{"compound": "Sb-doped InGaZnO4 (R3m, 25% of Zn sites substituted, 3.1×10²¹ cm⁻³)", "system": "crystal with separate Ga and Zn layers, neutral dopants in a periodic supercell, undoped r2SCAN lattice parameters, Cs site symmetry, without SOC", "method": "TASK on r2SCAN geometries", "remark": "not checked against measurements; its carriers are neither clearly free nor bound; the valence band edge is ill-defined", "mean energy of the Sb p level in the conduction band (above the valence band edge) [eV]": 5.58, "bottom of the Sb p level in the conduction band (above the valence band edge) [eV]": 4.72, "top of the Sb p level in the conduction band (above the valence band edge) [eV]": 6.54, "filling of the Sb p level in the conduction band [%]": 0.0, "share on Sb of the Sb p level in the conduction band [%]": 38}
{"compound": "Sb-doped InGaZnO4 (R3m, 11.1% of Ga sites substituted, 1.4×10²¹ cm⁻³)", "system": "gallium and zinc occupying different crystal layers, neutral dopant superlattice, r2SCAN cell parameters of the undoped host, SOC excluded", "method": "LAK on r2SCAN geometries", "remark": "not checked against measurements", "mean energy of the Sb p level in the conduction band (above the valence band edge) [eV]": 4.84, "bottom of the Sb p level in the conduction band (above the valence band edge) [eV]": 4.59, "top of the Sb p level in the conduction band (above the valence band edge) [eV]": 5.41, "filling of the Sb p level in the conduction band [%]": 0.0, "share on Sb of the Sb p level in the conduction band [%]": 34}